Computed values

compound; case; method; remark; solution energy E_sol (gas-phase reference, negative = bound) [eV]
vitreous SiO₂; one H2 molecule, at one cell's lowest site, centred 3.22 Å from the nearest atom of the undisturbed glass, closest contact H to O 2.97 Å; rev-vdW-DF2 on r2SCAN+rVV10 geometries; "not checked against measurements; a learned potential made the glass"; -0.14